Computed values

[r2SCAN with HSE06 band edges] CaZrGeO₅ (P1̄), Li atom occupying a Ca lattice site (Li_Ca) (remark: further charges may be stable): ZPL energy for electron capture by the 0 charge state = 4.21 eV, reorganization energy for electron capture by the q = 0 defect = 1.55 eV, average vibrational quantum for electron capture by a centre of charge 0 = 54 meV, Huang–Rhys factor (lower bound) for electron capture in the 0 charge state = 28.5, classical barrier for nonradiative electron capture in the 0 charge state = 1.15 eV, luminescence band maximum for radiative capture of an electron by the defect with charge 0 = 2.66 eV
[r2SCAN with HSE06 band edges] Ca₃SiO (Pnma), native O interstitial (Oᵢ), at the allowed chemical potentials that minimize its formation energy (remark: further charges may be stable): defect formation energy E^f for a mid-gap Fermi level = 1.84 eV
[r2SCAN with HSE06 band edges] rock-salt CdS (Fm-3m), Ni on Cd's site: ZPL energy for hole capture by the 0 charge state = 0.65 eV, relaxation energy for hole capture in charge state 0 = 0.39 eV, average phonon energy ⟨ħω⟩ for hole trapping at a defect of charge 0 = 9 meV, lower limit of the Huang-Rhys parameter for hole capture at q = 0 = 44.8, classical activation energy for non-radiative capture of a hole by the defect with charge 0 = 0.04 eV
[DFT-r2SCAN] CrVO4-type InPO₄, neutral P vacancy (V_P), μ_P at the P-rich limit: defect formation energy = 12.98 eV
[PBE0] B1 MgO, vacancy-H pair (V_Mg–Hᵢ): donor level (0/+) above E_v = 0.60 eV, acceptor level (-/0) above E_v = 1.09 eV, transition level (3-/-) above E_v = 6.90 eV
[DFT-r2SCAN] MgTi4N5 (Immm), (011) surface, ending in half a plane of Mg over N: E_vac − E_F = 3.65 eV
[r2SCAN with HSE06 band edges] La₂MgTiO₆ (P2₁/c), Ti vacancy (V_Ti) (remark: further charges may be stable): no. of unpaired electrons for defect charge +3 = 1, no. of unpaired electrons for defect charge +2 = 0.00, no. of unpaired electrons for defect charge 0 = 0.00, no. of unpaired electrons for defect charge -2 = 0.00, no. of unpaired electrons for defect charge -3 = 1, no. of unpaired electrons for defect charge -4 = 0.00
[DFT-HSE06] ScOCl (Pmmn), (001) surface, ending in Cl over Sc, from the bulk band edges: ionization potential (IP) = 9.26 eV
[DFT-HSE06] α-quartz SiO₂, N-S pair (N_O–S_O): binding energy (energy cost of separating the pair) for E_F = E_v + E_g/2 = 0.22 eV, binding energy (energy cost of separating the pair) for n-type limit, E_F = E_c = 0.22 eV, binding energy (energy cost of separating the pair) for neutral defects = 0.20 eV
[PBE0] alpha-Al2O3 (R-3c), C on Al's site next to C on O's site (remark: C_Al–C_O(+5) may not be converged; the host may rearrange around C_Al–C_O(+5); C_O(+4) may not be converged; a level of C_Al–C_O may be missing): binding energy (energy cost of separating the pair) for C_Al[+] + C_O[4+] → (C_Al–C_O)[5+] = 2.89 eV
[r2SCAN with HSE06 band edges] B-Nb2O5 (C2/c), O vacancy, site 8f at 0.11 0.45 0.97 (remark: further charges may be stable): no. of unpaired electrons for defect charge +2 = 0.00, no. of unpaired electrons for defect charge +1 = 1
[DFT-r2SCAN] zinc-blende GaP (F-43m), Zn on Ga's site next to interstitial H: binding energy (energy cost of separating the pair) for Zn_Ga[-] + Hᵢ[+] → (Zn_Ga–Hᵢ)[0] = 0.90 eV, binding energy (energy cost of separating the pair) for Zn_Ga[-] + Hᵢ[-] → (Zn_Ga–Hᵢ)[2-] = -0.40 eV
[r2SCAN with HSE06 band edges] diamond cubic Si, As in an interstitial position (Asᵢ): no. of unpaired electrons for defect charge +1 = 0.00, no. of unpaired electrons for defect charge 0 = 1, no. of unpaired electrons for defect charge -1 = 0.00
[DFT-HSE06] Si2N2O (Cmc21), Ru migration by the interstitial mechanism, orthorhombic, charge +1, unpaired electrons: 3: [0 0 1] migration barrier = 0.59 eV
[DFT-r2SCAN] Cr3Si-type V₃Ni, aluminum dissolved at low concentration (remark: it replaces Ni; with a chemical potential of -0.68 eV for the replaced atom): enthalpy of dissolution of the solute from its elemental form = -0.70 eV
[DFT-r2SCAN] tetragonal double perovskite Sr2CdWO6 (I4/m), (001) surface, ending in CdWO4 over O, from the bulk band edges: electron affinity = 2.38 eV